Simulation summary

(100) VNbO$_4$ surface (space group Imm2), 4.0 Å film; PBE; mean distance to the nearest neighbour: 1.843 Å; distance between the film's outermost nuclei: 2.399 Å; shortest distance between two atoms: 1.825 Å